DFT results

Calculations on a Si vacancy near the SiO₂/Si₀.₇₅Ge₀.₂₅(001) interface (Si₀.₇₅Ge₀.₂₅ strained to Si) (0.9 Å deep in Si₀.₇₅Ge₀.₂₅ from interface 1, site coordinated by 2 O and 2 Si) with HSE06 hybrid DFT (remark: one site in one model; its rebonding leaves an atom further out short of a bond) yield a spin-only total magnetic moment of the supercell, charge state -2 of 0.00 μ_B and a shortest O-Si internuclear distance across the vacancy with the defect in charge state -2 of 1.67 Å.

With HSE06 hybrid DFT, we obtain for interstitial H near the SiO₂/Si₀.₅Ge₀.₅(001) interface, with the Si₀.₅Ge₀.₅ strained to Si (1.1 Å inside a-SiO₂ from interface 2, Si coordination number 2 (q = +1) and 1 (q = -1)) (remark: one site in one model; its depth differs with its charge) a spin-only total magnetic moment of the supercell, charge state +1 of 0.00 μ_B, a closest-neighbor bond length of the H atom, to Si, charge state +1 of 1.609 Å and an intrinsic atomic orbital (IAO) partial charge of H in charge state +1 of -0.17 e.